[r2SCAN] fcc Au: λep = 0.207, conduction-electron mean free path at 300 K = 30.59 nm [experiment: electron–phonon coupling constant = 0.13 (femtosecond pump-probe reflectivity)]
[r2SCAN] purple plague (AuAl2) (Fm-3m, no. 225): λep = 0.352, conduction-electron mean free path at 300 K = 18.35 nm
[r2SCAN] Ba-I: λep = 0.220, conduction-electron mean free path at 300 K = 14.08 nm
[r2SCAN] BaZn (Pm-3m), on the lattice of BaCd: λep = 0.630, conduction-electron mean free path at 300 K = 4.450 nm